DFT results

1. PbCu2O4 [#88]: Meep, on r²SCAN+U with the gap of HSE06 extinction ratio of the wire-grid polariser at a wavelength of 193 nm 12.6 dB, wire grid polarizer transmission (193 nm) 35 %
2. CuTiO3 [#2], gap: HSE06, wavelength: 193, period: 100, width: 30, height: 150: an index that was given by hand (remark: with an index that was given by hand) extinction ratio of the wire-grid polariser at a wavelength of 193 nm 62.2 dB, wire grid polarizer transmission (193 nm) 28 %, n (film, λ = 193 nm) 2.22, k_film(193 nm) 1.17
3. AuBr [#138]: Meep, on r²SCAN with the gap of HSE06 extinction ratio of the wire-grid polariser at a wavelength of 193 nm 23.8 dB, wire grid polarizer transmission (193 nm) 28 %
4. wolframite-type MnMoO4 [#13]: Meep, on r²SCAN+U with the gap of HSE06 extinction ratio of the wire-grid polariser at a wavelength of 193 nm 30.3 dB, wire grid polarizer transmission (193 nm) 29 %
5. GdYO2Te [#107]: Meep, on r²SCAN with the gap of HSE06 extinction ratio of the wire-grid polariser at a wavelength of 193 nm 25.6 dB, wire grid polarizer transmission (193 nm) 29 %
6. RuPt5 [#123]: Meep, on r²SCAN extinction ratio of the wire-grid polariser at a wavelength of 193 nm 10.6 dB, wire grid polarizer transmission (193 nm) 23 %
7. Li2SrGeS4 [#121]: Meep, on r²SCAN with the gap of HSE06 extinction ratio of the wire-grid polariser at a wavelength of 193 nm 41.0 dB, wire grid polarizer transmission (193 nm) 15 %
8. YAlSe2Cl2 [#13]: Meep, on r²SCAN with the gap of HSE06 extinction ratio of the wire-grid polariser at a wavelength of 193 nm 36.2 dB, wire grid polarizer transmission (193 nm) 23 %
9. Na2AgPS4 [#4]: Meep, on r²SCAN with the gap of HSE06 extinction ratio of the wire-grid polariser at a wavelength of 193 nm 43.8 dB, wire grid polarizer transmission (193 nm) 28 %
10. LuBiCl6 [Amm2]: Meep, on r²SCAN with the gap of HSE06 extinction ratio of the wire-grid polariser at a wavelength of 193 nm 26.9 dB, wire grid polarizer transmission (193 nm) 28 %
11. Sc3NiH4 [#123]: Meep, on r²SCAN extinction ratio of the wire-grid polariser at a wavelength of 193 nm 15.2 dB, wire grid polarizer transmission (193 nm) 25 %
12. InN [#55]: Meep, on r²SCAN with the gap of HSE06 extinction ratio of the wire-grid polariser at a wavelength of 193 nm 34.0 dB, wire grid polarizer transmission (193 nm) 29 %